DFT results

Formula	Space group	Case	Method	Remark	Formation energy [eV]
Pd4Bi3	I4/mmm	neutral Pd vacancy (14-fold site), 35-atom cell, Pd-rich	SevenNet-l3i5 (machine-learned potential)	-	0.0
monoclinic Ti4Si3Ge	P2/m	neutral Va_Ge defect, vs. pure elements, 32 atoms/cell	PBEsol	-	2.3
cubic HfTiMoNi	F-43m	neutral Va_Mo defect, vs. pure elements, 32 atoms/cell	HSE06	doubtful: it includes the strain energy of another functional's geometry	0.7
monoclinic Tl2Hg3Se4	C2/c	neutral Va_Tl defect, vs. pure elements, 36 atoms/cell	PET-OMAD-S (machine-learned potential)	-	1.1
trigonal Zn3Se2Te	P3m1	neutral Cu_i defect, vs. pure elements, 24 atoms/cell	PBEsol	-	2.2
trigonal Sn2S3Te	P3m1	neutral Va_S defect (site 5 of 6), vs. pure elements, 48 atoms/cell	vdW-DF2	doubtful: it includes the strain energy of another functional's geometry	1.0
orthorhombic Rb2Cu2STe	Amm2	neutral Cu_Te defect, vs. pure elements, 36 atoms/cell	r2SCAN	-	4.3
monoclinic YInGeS4	P2_1	neutral Y_In defect, vs. pure elements, 28 atoms/cell	PET-MAD-S 1.6 (machine-learned potential)	-	-2.5
InAl5N3P3	P3m1	neutral P vacancy (next to 1 Al and 3 In), 48-atom cell, from the pure elements	r2SCAN-L	doubtful: it includes the strain energy of another functional's geometry	-0.6
monoclinic Sn2Si6C7Ge	Cm	neutral Ge_Sn defect (site 1 of 2), vs. pure elements, 32 atoms/cell	HSE06	doubtful: it includes the strain energy of another functional's geometry	-1.1
tetragonal Rb2NaNbOF5	I4mm	neutral Va_F defect (2-fold site), vs. pure elements, 30 atoms/cell	HSE06	doubtful: it includes the strain energy of another functional's geometry	6.5
cubic TaNbWMo	F-43m	neutral Va_Ta defect, vs. pure elements, 32 atoms/cell	TPSS	doubtful: it includes the strain energy of another functional's geometry	5.3
orthorhombic Ti2PtAl3	Cmmm	neutral Va_Pt defect, vs. pure elements, 36 atoms/cell	MACE-MPA-0 (machine-learned potential)	-	3.4
triclinic Hf2Zr2S3Se5	P1	neutral Va_Zr defect (next to 4 S and 2 Se), vs. pure elements, 24 atoms/cell	rVV10	doubtful: the cell, or its vacuum, may be too small for this result	6.6
tetragonal SrMgAl3	I-4m2	neutral Va_Al defect (4-fold site), vs. pure elements, 45 atoms/cell	r2SCAN	-	2.1
rhombohedral Sc4Rh2PtGa	R-3m	neutral Va_Ga defect, vs. pure elements, 32 atoms/cell	LDA	doubtful: it includes the strain energy of another functional's geometry	1.7